Simulation summary

* 4H-silicon carbide (space group P6$_{3}$mc, hexagonal), B$_{Si}$–F$_{C}$, 4H polytype, charge +1, spin 1/2, on the hexagonal site of Si and the quasi-cubic site of C, about C1 symmetry, nucleus: Si with 4 C at 1.88 to 1.89 Å, 2.89 Å from the atom with the most spin: HSE06 (remark: this charge is never the stable one; the isotropic part lacks core polarization) A$_{iso}$(²⁹Si) -31.4 MHz, A$_{dip}$(²⁹Si) (A∥ = A$_{iso}$ + 2A_dip) -1.72 MHz